compound, symmetry, theory, enthalpy of formation [eV atom⁻¹]
TlInHfF6, P4_2nm, DFT (r2SCAN), -3.1